First-principles data

formation of Ru(CH3CH(CH2)CH3)F4* and Al(CH3CH(CH2)CH3)2F* from RuF4* and Al(CH3CH(CH2)CH3)3F* on the Al-terminated (100) facet of RuAl by rev-vdW-DF2 (remark: the barrier may be too low, as DFT didn't follow the whole path) -> Al–C distance in the transition state, breaking bond 2.33 angstrom, transition-state C–Ru distance for the bond being formed 2.40 angstrom, magnitude of the TS imaginary frequency with the slab atoms held fixed 455 cm⁻¹, q_Bader(ads) at the TS -3.40 e, zero-point energy contribution to the forward activation barrier 0.01 eV
the reaction Al(acac)(CH3)* → Al(acac)* + CH3* on Al/Sc-terminated Al3Sc(111), acac: acetylacetonate by rev-vdW-DF2 -> Al–C distance in the transition state, breaking bond 2.36 angstrom, magnitude of the TS imaginary frequency with the slab atoms held fixed 150 cm⁻¹, q_Bader(ads) at the TS -0.95 e, zero-point energy contribution to the forward activation barrier 0.00 eV
the reaction Al(CH3)2Cl2* + Ir(CO)3* → Ir(CH3)(CO)3* + Al(CH3)Cl2* on Al/Ir-terminated IrAl(110) by rev-vdW-DF2 (remark: further bonds break past the saddle) -> Al–C distance in the transition state, breaking bond 1.98 angstrom, transition-state C–Ir distance for the bond being formed 2.89 angstrom, magnitude of the TS imaginary frequency with the slab atoms held fixed 76 cm⁻¹, q_Bader(ads) at the TS -1.40 e, zero-point energy contribution to the forward activation barrier -0.05 eV
the reaction Al(CH3CH(CH2)CH3)2(EtCp)* → Al(CH3CH(CH2)CH3)(EtCp)* + CH3CH(CH2)CH3* on Al/Ni-terminated NiAl(110) by rev-vdW-DF2 -> Al–C distance in the transition state, breaking bond 3.12 angstrom, magnitude of the TS imaginary frequency with the slab atoms held fixed 41 cm⁻¹, q_Bader(ads) at the TS -0.34 e, zero-point energy contribution to the forward activation barrier -0.01 eV